Simulation summary

Hf1 Pt6 Sn1 (R-3m) by r²SCAN -> enthalpy of formation -0.8 eV/atom
Ga2 Mg1 N4 Sn1 (Pc) by r²SCAN -> mean atomic volume 13 A^3/atom
chalcopyrite CdSiAs2 (I-42d) by HSE06 -> calculated Eg (direct) 1.43 eV, calculated electronic band gap Eg with SOC included 1.38 eV, crystal density 5.03 g cm⁻³, decomposition energy (negative if stable) -42 meV per atom [measured: band gap 1.6 eV (chalcopyrite, 298 K), band gap 1.6 eV, density 5.117 g/cm³ (chalcopyrite, X-ray)]
Mg3 Nb2 O8 (C2/m) by r²SCAN -> bulk modulus B 118 GPa
As6 Ge4 O25 Sn1 (R-3) by r2SCAN+rVV10 -> energy separation to the next conduction band at the CBM 1.88 eV, smallest separation ΔE_min to the next band for near-edge hole states 0.00 eV, hole effective mass in the lightest direction 3.80 m_e, largest principal effective mass of holes 8.29 m_e, splitting between the spin-up and spin-down valence band maxima 0.00 eV, energy separation to the next band at the valence band maximum 0.00 eV
Ge4Se3S (Pm) by r2SCAN+rVV10 -> rigidity modulus 21 GPa, modulus of elasticity in tension 51 GPa
Ge1 Si3 Ti2 (Pmmn), (001) face by r²SCAN (remark: on the Ti side of (001), next to Ti) -> DFT-r2SCAN reaction barrier for H2O dissociation from the adsorbed molecular precursor 0.67 eV, E_ads(dissociated H2O, adjacent fragments, r2SCAN) -1.41 eV, ETS(H2O dissociation, r²SCAN) -0.09 eV
Ag1 Be5 Cu9 Si5 Te20 (I-4) by HSE06 -> calculated electronic band gap Eg with SOC included 1.23 eV
Hf2 In1 N1 (P63/mmc) by r²SCAN -> rigidity modulus 97 GPa, modulus of elasticity in tension 241 GPa
Ga1 N4 Zr4 (Cmcm) by r²SCAN -> rigidity modulus 115 GPa, modulus of elasticity in tension 288 GPa
Ag2 Zn2 Zr3 (I4/mmm), (110) face by r²SCAN -> γ_surf 1.6 J m-2
Ca4IrPd (C2/c) by r²SCAN -> net magnetization 0.0 μ_B/atom
O11 Ta2 Te2 (Pnma) by r²SCAN -> enthalpy of formation -1.9 eV/atom
Ga4 In1 O15 Sc3 Ti1 Zn1 (C2) by r2SCAN, of the electrons alone, at long wavelengths -> optical refractive index 2.007, double refraction 0.108
Au1 K1 Na2 O2 (Ibam), (001) face by r²SCAN -> VBM depth below vacuum 2.6 eV
orthorhombic LaTaO4 by HSE06 -> calculated band gap Eg 4.9 eV